First-principles data

Al(CH₃) adsorbed on the Al/Ir termination of IrAl(110)
functional: rev-vdW-DF2
shortest bond from adsorbate Al to surface Ir: 2.47 Å
shortest bond from adsorbate Al to surface Al: 2.91 Å
Al-C bond length within the adsorbate: 1.95 Å
C-H bond length within the adsorbate: 1.10 Å